Formula & Space group & Case & Theory & Remark & Energy of formation [eV] \\
\hline
CaGe3S4 & Pm & neutral H interstitial defect, vs. pure elements, 32 atoms/cell & LDA & doubtful: it includes the strain energy of another functional's geometry & 0.8 \\
ZrScSi & P4/nmm & neutral Zr monovacancy, vs. pure elements, 24 atoms/cell & PET-OMAD-S (machine-learned potential) & - & 1.6 \\
ordered Cd0.75Hg0.25S & P1 & neutral S monovacancy (site 1 of 8), vs. pure elements, 32 atoms/cell & r2SCAN+D3(BJ)+SOC & doubtful: it includes the strain energy of another functional's geometry & 2.2 \\
Co2Fe & P4/mmm & neutral Fe monovacancy, 24-site supercell, μ_Co at the Co-rich limit & PET-OMat-S (machine-learned potential) & - & 1.7 \\
Na3MoCl6 & P-31c & neutral Na vacancy (site 1 of 2), 40-atom cell, from the pure elements & r2SCAN & doubtful: the run may have ended in a false, metastable or unconverged electronic or spin state & 3.8 \\
MoBiO4 & Pnc2 & neutral Bi-on-Mo antisite, 24-atom cell, from the pure elements & HSE06 & doubtful: it includes the strain energy of another functional's geometry & 2.2 \\
HfI3 & P-31m & neutral interstitial I, 24-site supercell, μ_I at the I-rich limit & HSE06+D3(BJ) & doubtful: it includes the strain energy of another functional's geometry & 0.0 \\
Sr3Ca4Zn & P4/mmm & neutral Ca-on-Sr antisite (site 1 of 2), 32-atom cell, from the pure elements & LDA & doubtful: it includes the strain energy of another functional's geometry & 0.2 \\